r²SCAN run on monoclinic HfO2 (P21/c), vacancy of Hf, net spin 0 μB at charge -2 and 1 μB at charge -3, in a metastable form at charge -2 (remark: one charge is never the lowest (negative U); one vibration describes it poorly; such values missed their lab check) finished: effective phonon energy ħΩ in charge state -2, along the -2/-3 configuration coordinate = 38 meV, S (q = -3, from the q = -2 geometry) = 160, effective phonon energy ħΩ in charge state -3, along the -2/-3 configuration coordinate = 26 meV
r²SCAN run on beta-Si3N4, N(i) center, spin-polarized, total moment 1 μB at charge state -2 and 0 μB at charge state -3, not the lowest-energy structure but a metastable one at charge state -2 (remark: one charge is never the lowest (negative U); an unsure charge correction; such values missed their lab check) finished: effective phonon energy ħΩ in charge state -2, along the -2/-3 configuration coordinate = 48 meV, relaxation energy in charge state -3, from the equilibrium geometry of charge state -2 = 0.88 eV, S (q = -3, from the q = -2 geometry) = 14, effective phonon energy ħΩ in charge state -3, along the -2/-3 configuration coordinate = 56 meV, emission FWHM at 0 K for electron capture in charge state -2 = 0.61 eV